Computed values

Zr2O(PO4)2 (zirconium oxide phosphate) (space group #64), Va_O^0
functional: r2SCAN
change in net magnetic moment per vacancy: 0.00 μ_B

Cu3NbO4 (space group #62), Va_O^0
functional: r2SCAN
change in net magnetic moment per vacancy: 0.00 μ_B

La3SbS6 (space group P21), neutral S vacancy
functional: r2SCAN+rVV10
change in net magnetic moment per vacancy: 0.00 μ_B

Bi2Ni3S2 (space group #12), Va_S^0
functional: r2SCAN
change in net magnetic moment per vacancy: 0.00 μ_B

Cs2F5Mn (space group #123), Va_Mn^0
functional: r2SCAN+U
change in net magnetic moment per vacancy: 1 μ_B

Ir6MoTi (space group #225), Va_Ti^0
functional: r2SCAN
change in net magnetic moment per vacancy: 0.00 μ_B

cubic spinel cadmium chromite, Va_Cr^0
functional: r2SCAN
change in net magnetic moment per vacancy: 4 μ_B

Ag2CdSnTe4 (space group #121), Va_Ag^0
functional: r2SCAN+rVV10
change in net magnetic moment per vacancy: 0.00 μ_B

ordered Mg0.5Hg0.25Cd0.25Te (space group #121), Va_Cd^0
functional: r2SCAN+rVV10
change in net magnetic moment per vacancy: 0.00 μ_B

CuIn3Sb2Te2 (space group #115), Va_Cu^0
functional: r2SCAN
change in net magnetic moment per vacancy: 0.00 μ_B

NaInO2 (space group R-3m), neutral O vacancy
functional: r2SCAN
change in net magnetic moment per vacancy: 0.00 μ_B

BaPb2Rh3 (space group #191), Va_Rh^0
functional: r2SCAN
change in net magnetic moment per vacancy: 0.00 μ_B